Calculated properties

According to PBEsol, a neutral Ir-on-Rh antisite in FeIrRhPd (P4mm) (32-atom cell) has a density of states within about 0.4 eV of the Fermi level of 1.156 states/eV per atom, a spin polarisation near the Fermi level of -0.99 %, a net spin moment of the cell of 0.107 μB and a largest spin moment on one atom of 2.589 μB.
At the HSE06 level, a (101)-oriented tetragonal V5S4 surface (I4/m) (5.9 Å film) shows a work function of 3.83 eV.
According to PBEsol, a (11-20)-oriented 2H-gallium phosphide surface (7.7 Å film) has an ionization potential of 5.54 eV. Experimentally, GaP (F-43m) has an ionisation energy of 6 eV (approximate).
At the r²SCAN+D3(BJ) level, a two-dimensional structure of monoclinic TaNi2Te3 (P21/m) (1 layer) shows a theoretical band gap of 0.00 eV.
According to mBEEF, the neutral Ga vacancy (V_Ga) (site 2 of 5) in rhombohedral Ga5N3P2 (R3m) (30-atom cell) has a density of states within about 0.4 eV of the Fermi level of 0.266 states/eV per atom.
At the r2SCAN level, the (100) surface of Ti2RuSi2 (P4/mbm) (6.1 Å film) shows a surface energy of 2.40 J/m².
At the HSE12s level, Mo3Al8 (C2/m) shows a density of states within about 0.4 eV of the Fermi level of 0.080 states/eV per atom.
According to HSE06, cubic Tl2MnBr6 (Fm-3m) has a net moment of 0.33 μB per atom.